Simulation summary

Rh₂Co₅RuNi₄ (Cm, monoclinic)
functional: r2SCAN+rVV10
remark: doubtful: it includes the strain energy of another functional's geometry
energy of mixing from RhCo3Ni2 and RhRu3Ni2 in the Amm2 structure: 10.35 meV/atom

RhCoRu2Ni2 (Cm)
functional: HSEsol
remark: doubtful: it includes the strain energy of another functional's geometry
energy of mixing from RhCo3Ni2 and RhRu3Ni2 in the Amm2 structure: -53.87 meV/atom

Rh2CoRu5Ni4 (Cm)
functional: r2SCAN+rVV10
remark: doubtful: it includes the strain energy of another functional's geometry
energy of mixing from RhCo3Ni2 and RhRu3Ni2 in the Amm2 structure: 19.66 meV/atom